We ran r²SCAN on hexagonal MgPtTb (P-62m) (remark: 4f moments left out) and found that its net moment is 0.00 μB per atom.
We ran r²SCAN on rhombohedral magnesium thioaluminate (R-3m) and found that its energy of formation is -1.37 eV per atom.